Q: What does r2SCAN-D4//ωB97X-D3(BJ) give for HfI<sub>3</sub> → HfI<sub>2</sub> + I (gas phase) (remark: not checked against measurements; includes a large, rough spin-orbit shift)?
A: The dissociation energy at 0 K is 3.89 eV.